1. Zr<sub>2</sub>AgNiCu<sub>2</sub>In<sub>2</sub> in P-4m2: DFT-PBEsol formation energy -0.30 eV per atom
2. Rb<sub>2</sub>NaNF<sub>6</sub> in Fm-3m: DFT-HSE06 volume 14.3 Å³ per atom
3. Ga<sub>3</sub>PAs<sub>2</sub> in I-4m2: DFT-PBEsol (remark: doubtful) static dielectric constant 15.2
4. Zr<sub>2</sub>WC<sub>2</sub> in P4/mbm: r2SCAN+SOC density of states within about 0.2 eV of the Fermi level 0.242 states/eV per atom
5. Cd<sub>2</sub>BiCl in R3m: DFT-r2SCAN volume 34.9 Å³ per atom
6. Hf<sub>5</sub>ZrC<sub>2</sub> in C2: DFT-r2SCAN formation energy -0.53 eV per atom
7. Cu<sub>2</sub>TeSe<sub>6</sub> in P-31m: DFT-HSE06 lowest optical phonon at the zone centre (negative if imaginary) 11.89 cm⁻¹
8. MoPt<sub>3</sub> in Pm-3m: DFT (LDA) density of states within about 0.2 eV of the Fermi level 1.543 states/eV per atom, mean Fermi velocity 2.773 10⁵ m/s, largest spin moment on one atom 0.009 μB
9. Sc<sub>2</sub>Cu<sub>2</sub>Ga in P4/mbm: DFT-r2SCAN lattice constant a 6.900 Å, lattice constant c 3.538 Å, density 5.653 g/cm³, mean distance to the nearest neighbour 2.583 Å, shortest distance from Ga to its first shell of neighbours 2.725 Å, longest distance from Ga to its first shell of neighbours 2.725 Å
10. TaPd in R-3m: LDA+SOC volume 15.6 Å³ per atom
11. Ca<sub>2</sub>Cu<sub>3</sub>AlPb<sub>4</sub> in P-4m2: TM (remark: doubtful: it includes the strain energy of another functional's geometry) formation energy -0.04 eV per atom
12. Sn<sub>2</sub>CdS<sub>3</sub> in Cmmm, Amm2 order: MACE-MPA-0 (machine-learned potential) formation energy -0.42 eV per atom